Computed values

compound	space group	functional	Drude plasma frequency [eV]	Fermi velocity v<sub>F</sub> (rms) [×10⁵ m/s]	product of resistivity and mean free path [×10⁻¹⁶ Ω m²]	smallest principal plasma frequency [eV]	max. plasma freq. [eV]	ρ<sub>0λ</sub> along the best axis [×10⁻¹⁶ Ω m²]
PtAgAu4	Cmc21	DFT-r2SCAN	6.52	9.14	11.0	5.95	7.39	7.80
CuAuAl	I4mm, tetragonal	DFT-r2SCAN	7.63	11.4	9.90	6.46	8.15	8.86
TaGe	Immm, orthorhombic	DFT-r2SCAN	2.63	4.56	36.0	2.41	2.90	30.9
La2Ru2In	Immm	DFT-r2SCAN	3.61	3.80	16.1	3.07	4.15	13.5